Computed values

Compound, Symmetry, System, Functional, Result, measured
tetragonal Ba3PtO4, "I4/mmm, no. 139", under biaxial strain of -0.5% in the (001) plane, r2SCAN meta-GGA, unit cell dimension a 6.367 angstrom; lattice parameter c 7.134 angstrom; density ρ 7.706 g/cm3; ⟨dNN⟩ 2.301 angstrom; shortest Pt–neighbor distance in the first coordination shell 2.036 angstrom; maximum first-shell Pt–neighbour separation r_max 2.036 angstrom, -
tetragonal vanadium pentafluoride (VF5), "P4/n, no. 85", -, HSE06+D3, unit cell dimension a 6.182 angstrom; density ρ 2.728 g/cm3; ⟨dNN⟩ 1.716 angstrom; maximum first-shell F–neighbour separation r_max 1.730 angstrom, -
rhombohedral carbon dioxide (CO2), "R-3c, no. 167", pressure: 2 GPa, r2SCAN+D3(BJ), unit cell dimension a 9.359 angstrom; lattice parameter c 11.56 angstrom; density ρ 2.000 g/cm3; ⟨dNN⟩ 1.159 angstrom; shortest O–neighbor distance in the first coordination shell 1.159 angstrom; maximum first-shell O–neighbour separation r_max 1.159 angstrom, "CO2 (solid, Pa-3) at ambient pressure: density 1530 kg/m³ (194 K)"
SiSe2, C2/c, -, r2SCAN+D3(BJ), unit cell dimension a 8.330 angstrom; unit cell dimension b 9.691 angstrom; lattice parameter c 5.840 angstrom; density ρ 3.674 g/cm3; ⟨dNN⟩ 2.280 angstrom; mean interatomic distance between selenium and its 2 nearest neighbouring atoms 2.280 angstrom, SiSe2 (Ibam): density 3.65 g/cm³